Simulation summary

According to HSE06, the Fe(Ga)-Hᵢ associate in beta-Ga₂O₃ (C2/m, no. 12) (6-fold O-coordinated Ga site, mean distance 2.00 Å, total magnetic moment 4 μB for q = +2 and 5 μB for q = +1) (remark: the pair isn't bound at some charges; such barriers missed their lab check, and real ones can be far lower) has a classical barrier to electron trapping by the defect in charge state +2, from configuration-coordinate curves of 1.19 eV.
According to DD-r2SCAN, Al on Ga's site next to Li on Zn's site in InGaZnO4 (P2/m) (with its cations ordered, net spin 2 μB at charge +1 and 1 μB at charge 0) (remark: the pair isn't bound at some charges; from an extrapolated curve; such barriers missed their lab check, and real ones can be far lower) has a classical barrier to electron trapping by the defect in charge state +1, from configuration-coordinate curves of 0.61 eV, a non-radiative electron-capture barrier by Marcus theory, starting from charge state +1 of 0.84 eV, a height of the crossing point above the initial-state minimum in the configuration coordinate diagram, hole capture at q = 0 of 0.01 eV and an activation barrier for capture of a hole at charge 0, Marcus model of 0.02 eV.
At the r²SCAN level, the F(O)-Lu(Hf) associate in monoclinic HfO₂ (P2₁/c, no. 14) (3-fold Hf-coordinated O site, mean distance 2.08 Å, total magnetic moment 0 μB for q = 0 and 1 μB for q = -1) (remark: depends on the cell's size; one charge would lose its carrier to a band; from an extrapolated curve; such barriers missed their lab check, and real ones can be far lower) shows a classical barrier to electron trapping by the defect in charge state 0, from configuration-coordinate curves of 0.23 eV.
At the r²SCAN level, S on N's site next to Sn on Ga's site in wurtzite GaN (P63mc) (net spin 0 μB at charge +2 and 1 μB at charge +1, in a metastable form at charge +2) (remark: the pair isn't bound at some charges; from an extrapolated curve; such barriers missed their lab check, and real ones can be far lower) shows a classical barrier to electron trapping by the defect in charge state +2, from configuration-coordinate curves of 0.16 eV, a non-radiative electron-capture barrier by Marcus theory, starting from charge state +2 of 0.17 eV and an activation barrier for capture of a hole at charge +1, Marcus model of 0.89 eV.
At the r²SCAN level, C on O's site in monoclinic ZrO2 (P21/c) (on the O site with 3 Zr neighbours at a mean 2.09 Å, net spin 1 μB at charge +1 and 0 μB at charge 0, in a metastable form at charge 0) (remark: one charge is never the lowest (negative U); the host also self-traps holes; such barriers missed their lab check, and real ones can be far lower) shows a height of the crossing point above the initial-state minimum in the configuration coordinate diagram, hole capture at q = 0 of 0.77 eV and an activation barrier for capture of a hole at charge 0, Marcus model of 0.80 eV.
At the r²SCAN level, W(Al) in wurtzite AlN (P6₃mc, no. 186) (spin magnetic moments of 1 and 2 μB in charge states +2 and +1, respectively) (remark: such barriers missed their lab check, and real ones can be far lower) shows a classical barrier to electron trapping by the defect in charge state +2, from configuration-coordinate curves of 2.27 eV, a non-radiative electron-capture barrier by Marcus theory, starting from charge state +2 of 1.90 eV and an activation barrier for capture of a hole at charge +1, Marcus model of 0.35 eV.
According to HSE06, the Au(Si)-S(Si) associate in diamond cubic Si (Fd3̄m, no. 227) (spin magnetic moments of 1 and 0 μB in charge states 0 and -1, respectively) (remark: such barriers missed their lab check, and real ones can be far lower) has a classical barrier to electron trapping by the defect in charge state 0, from configuration-coordinate curves of 0.00 eV, a non-radiative electron-capture barrier by Marcus theory, starting from charge state 0 of 0.00 eV and an activation barrier for capture of a hole at charge -1, Marcus model of 1.28 eV.
At the DD-r2SCAN level, Hg(Sn) in rutile SnO₂ (P4₂/mnm, no. 136) (spin magnetic moments of 2 and 1 μB in charge states 0 and -1, respectively) (remark: from an extrapolated curve; such barriers missed their lab check, and real ones can be far lower) shows a classical barrier to electron trapping by the defect in charge state 0, from configuration-coordinate curves of 0.43 eV.
At the r²SCAN level, N on O's site next to a vacancy of O in α-Al2O3 (R-3c) (net spin 1 μB at charge +2 and 0 μB at charge +1, in a metastable form at charge +2) (remark: such barriers missed their lab check, and real ones can be far lower) shows a height of the crossing point above the initial-state minimum in the configuration coordinate diagram, hole capture at q = +1 of 0.03 eV and an activation barrier for capture of a hole at charge +1, Marcus model of 0.03 eV.
At the HSE06 level, the N(C)-V(C) associate in C (Fd3̄m, no. 227) (spin magnetic moments of 2 and 1 μB in charge states -1 and -2, respectively) (remark: from an extrapolated curve; such barriers missed their lab check, and real ones can be far lower) shows a classical barrier to electron trapping by the defect in charge state -1, from configuration-coordinate curves of 0.18 eV.
According to r²SCAN, Pt(Zn) in wurtzite ZnO (spin magnetic moments of 2 and 1 μB in charge states +2 and +1, respectively) (remark: the spin is unsure; the carrier changes its orbital on the way; such barriers missed their lab check, and real ones can be far lower) has a height of the crossing point above the initial-state minimum in the configuration coordinate diagram, hole capture at q = +1 of 0.18 eV.
According to DD-r2SCAN, Mo(Ti) in rutile TiO₂ (P4₂/mnm, no. 136) (spin magnetic moments of 1 and 2 μB in charge states +1 and 0, respectively) (remark: depends on the cell's size; the host also self-traps holes; such barriers missed their lab check, and real ones can be far lower) has a height of the crossing point above the initial-state minimum in the configuration coordinate diagram, hole capture at q = 0 of 1.20 eV and an activation barrier for capture of a hole at charge 0, Marcus model of 0.81 eV.